- TaNbCo4 in P-6m2, No. 187, (0001) biaxial strain, ε∥ = +1.6%, ε⊥ = 0: PET-OMat-S (machine-learned potential) energy relative to the unstrained structure 9.658 meV per atom, average in-plane normal stress (+ tensile, − compressive) 7.373 GPa
- TaMoC2 in P4/mmm, No. 123, uniaxially strained by -1% along [110]: PET-MAD-S 1.6 (machine-learned potential) energy relative to the unstrained structure 2.190 meV per atom, σ (uniaxial, tension positive) -6.439 GPa
- wurtzite SiGe in P63mc, No. 186, biaxial ε∥ = -1.2%, (11-20) plane: LAK energy relative to the unstrained structure 3.918 meV per atom, average in-plane normal stress (+ tensile, − compressive) -2.509 GPa
- La2GeBr2, free-standing 2D crystal, in-plane εxx = εyy = +1.6%: GGA-PBEsol energy relative to the unstrained structure 3.677 meV per atom, mean in-plane 2D stress (positive = tensile) 1.138 N/m
- MgZn3O4 in I-42m, No. 121, biaxial ε∥ = -0.75%, (001) plane: GGA-PBE energy relative to the unstrained structure 0.484 meV per atom, average in-plane normal stress (+ tensile, − compressive) -0.784 GPa
- Ba6GeN2Te in P-6m2, No. 187, biaxial ε∥ = -1%, (0001) plane: GGA-PBE energy relative to the unstrained structure 1.437 meV per atom, average in-plane normal stress (+ tensile, − compressive) -0.656 GPa
- SnSi3 in Fmm2, +2% uniaxial strain along [001]: LDA energy relative to the unstrained structure 2.684 meV per atom, σ (uniaxial, tension positive) 1.826 GPa
- FeTeS in Pmn21, No. 31, [001], [100] shear strain component = +4.5%: PET-OMat-S+D3(BJ) (machine-learned potential) energy relative to the unstrained structure 6.965 meV per atom, τ 3.139 GPa
- InAlAsSb in Pmm2, No. 25, biaxial ε∥ = -1.2%, (001) plane: PET-MAD-S 1.6 (machine-learned potential) energy relative to the unstrained structure 1.959 meV per atom, average in-plane normal stress (+ tensile, − compressive) -0.921 GPa
- Si3Ge2Sn in Imm2, No. 44, uniaxially strained by -0.8% along [100]: GGA-PBEsol energy relative to the unstrained structure 0.616 meV per atom, σ (uniaxial, tension positive) -1.019 GPa
- Hf2WTiO8 in Pm, No. 6, biaxial ε∥ = -0.8%, (001) plane: PET-OMat-S (machine-learned potential) energy relative to the unstrained structure 1.440 meV per atom, average in-plane normal stress (+ tensile, − compressive) -2.343 GPa
- WMoCo6 in P-6m2, +2% uniaxial strain along [11-20]: MACE-MPA-0 (machine-learned potential) energy relative to the unstrained structure 5.188 meV per atom, σ (uniaxial, tension positive) 6.982 GPa
- In2AlAs2Sb in Imm2, No. 44, uniaxially strained by +2% along [001]: PBE+D3 energy relative to the unstrained structure 1.685 meV per atom, σ (uniaxial, tension positive) 0.981 GPa
- CsTlTiF6 in P3m1, No. 156, uniaxially strained by -2% along [11-20]: GGA-PBEsol energy relative to the unstrained structure 0.709 meV per atom, σ (uniaxial, tension positive) -0.535 GPa
- HfBiCl, free-standing 2D crystal, in-plane εxx = εyy = +3%: PW91 (remark: doubtful) energy relative to the unstrained structure 15.19 meV per atom
- Bi3SbS3Te3, free-standing 2D crystal, in-plane εxx = εyy = +1%: MACE-MPA-0 (machine-learned potential) energy relative to the unstrained structure 1.302 meV per atom, mean in-plane 2D stress (positive = tensile) 0.656 N/m
- HfNbIr2O8 in C2/m, No. 12, uniaxially strained by +1% along [001]: SevenNet-0 (machine-learned potential) energy relative to the unstrained structure 0.254 meV per atom, σ (uniaxial, tension positive) 0.681 GPa
- Sn2S3Se in Pmc21, -1.2% uniaxial strain along [010]: SevenNet-l3i5+D3(BJ) (machine-learned potential) energy relative to the unstrained structure 0.928 meV per atom, σ (uniaxial, tension positive) -1.058 GPa
- 18H-SiC, biaxial ε∥ = -1%, (11-20) plane: Tersoff (force field) energy relative to the unstrained structure 3.709 meV per atom, average in-plane normal stress (+ tensile, − compressive) -5.998 GPa
- Co5Ni in P2/m, No. 10, biaxial ε∥ = -1.5%, (001) plane: EAM (force field) energy relative to the unstrained structure 5.751 meV per atom, average in-plane normal stress (+ tensile, − compressive) -5.393 GPa
- Cd8SSe4Te3 in P3m1, No. 156, biaxial ε∥ = -0.5%, (0001) plane: GGA-PBE energy relative to the unstrained structure 0.495 meV per atom, average in-plane normal stress (+ tensile, − compressive) -0.359 GPa
- ZnO, uniaxially strained by +1.5% along [0001]: PET-OMAD-S (machine-learned potential) energy relative to the unstrained structure 1.155 meV per atom, σ (uniaxial, tension positive) 2.119 GPa
- TaVH in Cm, +0.5% biaxial strain in the (001) plane: MACE-MPA-0 (machine-learned potential) energy relative to the unstrained structure 0.384 meV per atom, average in-plane normal stress (+ tensile, − compressive) 1.069 GPa
- beta-tridymite SiO2, biaxial ε∥ = -1.2%, (0001) plane: GGA-PBEsol energy relative to the unstrained structure 4.655 meV per atom, average in-plane normal stress (+ tensile, − compressive) -3.435 GPa